Calculated properties

Q: What does RPBE on r2SCAN geometries give for vacancy-assisted sodium migration in ScAl (Pm3̄m, cubic) (substitutional on the Al site, paired with V_Al) (remark: the same calculation in r2SCAN missed its lab check; the whole cell distorts, so it may depend on the cell's size; an upper bound)?
A: The E_a for diffusion at constant c_v is 2.55 eV.

Task: estimate the RPBE on r2SCAN geometries result for vacancy-assisted zinc migration in Ni₃Si (Pm3̄m, cubic) (substitutional on the Ni site, paired with V_Ni) (remark: the same calculation in r2SCAN missed its lab check; an upper bound).
Answer: E_a for diffusion at constant c_v 0.75 eV

Task: estimate the DFT-r2SCAN result for vacancy-assisted tantalum migration in Ti₃SiC₂ (P6₃/mmc, hexagonal) (Ta substituting for Si together with an Si vacancy as the initial state, whose lowest-energy solute-vacancy complex places Ta on an Ti site) (remark: this method missed its lab check).
Answer: E_a for diffusion at constant c_v 1.25 eV

Q: What does PBEsol on r2SCAN geometries give for vacancy-assisted yttrium migration in Ta₂N (P3̄1m, trigonal) (substitutional on the Ta site, paired with V_Ta) (remark: the same calculation in r2SCAN missed its lab check)?
A: The E_a for diffusion at constant c_v is 3.60 eV.

Task: estimate the PBEsol on r2SCAN geometries result for vacancy-assisted palladium migration in HfC (Fm3̄m, cubic) (substitutional on the Hf site, paired with V_Hf) (remark: the same calculation in r2SCAN missed its lab check; a lower path may be missing).
Answer: E_a for diffusion at constant c_v 3.13 eV

Q: What does DFT-r2SCAN give for vacancy-assisted indium migration in Ti₂AlC (P6₃/mmc, hexagonal) (substitutional on the Al site, paired with V_Al) (remark: this method missed its lab check)?
A: The E_a for diffusion at constant c_v is 0.76 eV.

Q: What does DFT-r2SCAN give for Cd migration by the vacancy mechanism in TiC (Fm-3m) (on Ti's site, paired with a vacancy of Ti) (remark: this method missed its lab check; a lower path may be missing)?
A: The E_a for diffusion at constant c_v is 2.01 eV.

Q: What does DFT-r2SCAN give for Ca migration by the vacancy mechanism in Ru2Al3 (I4/mmm) (on Ru's site, paired with a vacancy of Ru) (remark: this method missed its lab check)?
A: The E_a for diffusion at constant c_v is 2.33 eV.

Q: What does RPBE on r2SCAN geometries give for vacancy-assisted tungsten migration in ZrSi₂ (Cmcm, orthorhombic) (replacing Zr, paired with a vacancy on the Zr sublattice, axis lengths c < a < b) (remark: the same calculation in r2SCAN missed its lab check; an upper bound)?
A: The E_a for diffusion at constant c_v is 4.11 eV.

Q: What does DFT-r2SCAN give for Sn migration by the vacancy mechanism in PtAl2 (Fm-3m) (on Al's site, paired with a vacancy of Al) (remark: this method missed its lab check)?
A: The E_a for diffusion at constant c_v is 0.88 eV.

Q: What does RPBE on r2SCAN geometries give for Ca migration by the vacancy mechanism in Pd2Si (P-62m) (on Pd's site, paired with a vacancy of Pd) (remark: the same calculation in r2SCAN missed its lab check)?
A: The E_a for diffusion at constant c_v is 0.70 eV.

Q: What does PBEsol on r2SCAN geometries give for vacancy-assisted yttrium migration in Ti₂AlN (P6₃/mmc, hexagonal) (substitutional on the Al site, paired with V_Al) (remark: the same calculation in r2SCAN missed its lab check; an upper bound)?
A: The E_a for diffusion at constant c_v is 0.41 eV.

Task: estimate the optB86b-vdW on r2SCAN geometries result for vacancy-assisted yttrium migration in TiSi₂ (Cmcm, orthorhombic) (on the Ti site, paired with a V_Ti, axes a < c < b) (remark: the same calculation in r2SCAN missed its lab check; an upper bound).
Answer: E_a for diffusion at constant c_v 5.35 eV

Q: What does DFT-r2SCAN give for vacancy-assisted bismuth migration in ZrB₂ (P6/mmm, hexagonal) (substitutional on the Zr site, paired with V_Zr) (remark: this method missed its lab check; may not be converged with the cell's size; an upper bound)?
A: The E_a for diffusion at constant c_v is 4.75 eV.

Task: estimate the optB86b-vdW on r2SCAN geometries result for vacancy-assisted calcium migration in Ni₂Al₃ (P3̄m1, trigonal) (substitutional on the Al site, paired with V_Al) (remark: the same calculation in r2SCAN missed its lab check).
Answer: E_a for diffusion at constant c_v 0.46 eV

Q: What does PBEsol on r2SCAN geometries give for vacancy-assisted hafnium migration in Ti₂N (P4₂/mnm, tetragonal) (substitutional on the Ti site, paired with V_Ti) (remark: the same calculation in r2SCAN missed its lab check)?
A: The E_a for diffusion at constant c_v is 2.23 eV.